Calculated properties

We ran DFT (r2SCAN) on In$_4$HgTe$_3$(20$\bar{1}$) surface [C2/m] and found that its E$_{vac}$ − E$_F$ is 3.9 eV.